First-principles data

hydroxylated α-Al2O3(1-102) substrate with 4.1 × 10¹⁴ terminal and 4.1 × 10¹⁴ bridging OH groups per cm², Br atom (bonded to Al of the surface; accepting an H bond from O) of reacted HBr (split into Br (on Al) and H (on O)), coverage 0.82 per nm² by PBEsol ΔSCF on r2SCAN+rVV10 geometries (remark: its lab check passed, but had no case like this; other products may be lower) -> EB(Br 3d5/2) (adsorbate-free surface E_vac = 0, calibrated to one experimental line) 73.73 eV
amorphous SiO2 with a surface OH density of 4.1 nm⁻², Br atom (in Br2Ti; bonded to Ti; one of 2 alike) of the adsorbed product of the step O-H* + O-TiBr3* → (O)2TiBr2* + HBr (earlier: TiBr4 binds at O-H and loses Br as HBr), coverage 0.69 per nm² by HSE06 ΔSCF on r2SCAN+rVV10 geometries (remark: its lab check passed, but had no case like this; one small patch, and a learned potential made the glass; the surface is metastable, as it has a lower form; the product may have lower forms) -> EB(Br 3d5/2) (adsorbate-free surface E_vac = 0, calibrated to one experimental line) 75.25 eV